DFT results

1. a single Ag adatom on Ru(0001): r2SCAN+rVV10 (remark: the program warned about an electronic state) adatom–Ru bond length (shortest) at the most stable site 2.73 Å, elevation above the unadsorbed surface's outermost atom at the energetically lowest site 2.22 Å, Bader charge at the most stable site 0.04 e, absolute Hirshfeld spin moment of the adatom at its most stable site 0.00 μ_B, E_hcp − E_fcc -0.004 eV